Within PBEsol on HSE06 geometries, a Hg-on-Mg substitution in rock-salt MgO (charge -1, spin 1/2, about Oh symmetry, nucleus: Mg with 6 O at 2.10 to 2.11 Å, 5.15 Å from the atom with the most spin, mean of 24 alike) is found to have a CQ(²⁵Mg) of 0.43 MHz and a site spin magnetisation (Voronoi-cell integration) of 0.001 electrons.